{"compound": "bare InAs film surface, (110) orientation", "system": "reaction AlMe3 → AlMe2* + Me* (dissociative adsorption), slab model with a 1.57 nm² lateral cell", "method": "r2SCAN+rVV10", "Al-As distance at the transition state (a bond that the reaction forms) [Å]": 2.42, "C-In distance at the transition state (a bond that the reaction forms) [Å]": 2.23, "Al-C distance at the transition state (a bond that the reaction breaks) [Å]": 2.81, "lower bound on the transition state's imaginary frequency [cm-1]": 63}